Compound	Symmetry	System	Theory	Result
NaLi2Sc6Nb3N12	Fmm2	-	DFT-PBEsol	electron band mass 0.50 m₀
PbCo2F6	P-31m	neutral Pb self-interstitial, 27-atom supercell	PBEsol+DMFT	max. long-lived d moment (PM state) 2.934 μ_B; instantaneous d-shell moment (maximum over sites) 2.946 μ_B